Computed values

compound & space group & system & theory & EA [eV] \\
\hline
CaH2O2 & P-3m1 & sheet, 3 layers & HSE06@PBE & 0.8 \\
WSeTe & #164 & 2D sheet, 2 ML & HSE06@PBE & 3.0 \\